Simulation summary

crystal, case, method, remark, ε(+4/+3) − E_VBM at ΔV/V = -1.5% (hydrostatic) [eV], ε(+4/+3) − E_VBM at ΔV/V = +1.5% (hydrostatic) [eV], "Fermi level above E_V at which the stable charge state changes between +4 and +3, with -2% biaxial strain in the (001) plane [eV]", "Fermi level above E_V at which the stable charge state changes between +4 and +3, with +2% biaxial strain in the (001) plane [eV]", (+4/+3) charge transition level above the VBM at -1% strain under uniaxial stress along [100] [eV], (+4/+3) charge transition level above the VBM at +1% strain under uniaxial stress along [100] [eV]
monoclinic HfO2, "(N_O–N_O) defect complex, global-minimum configuration found for each charge state", HSE06 hybrid DFT, the supercell may bias an open shell's anisotropy; not checked against measurements, 1.283, 1.443, 1.263, 1.532, 1.379, 1.334